First-principles data

At the HSE12s+SOC level, a LaPtPdIn(11-20) slab (R3m) (4.6 Å film) shows a calculated bandgap energy of 0.00 eV.
According to BEEF-vdW, Zr4CoRu3Si4 (P-1) has a calculated bandgap energy of 0.00 eV.